Simulation summary

Formula	Symmetry	Method	Remark	Net magnetic moment [μB per atom]
orthorhombic Gd11Al20SbO48	F222, no. 22	r2SCAN	the magnetic order is undecided	0.09
CdSn7Nb8O28	C2	r2SCANh	-	0.00
trigonal CdHfN2	P3m1, no. 156	r2SCAN	-	0.00
Zr3Co8In	P3m1	r2SCAN	the magnetic order is undecided	0.87
orthorhombic Y11Pd4Cd9	Cmmm, no. 65	r2SCAN	-	0.00
orthorhombic CsLaMnSe3	Cmcm, no. 63	r2SCAN	-	0.00
orthorhombic Y3CuSi2	Pnma, no. 62	r2SCAN	-	0.00
orthorhombic Ta5Ge	Cmmm, no. 65	r2SCAN	-	0.00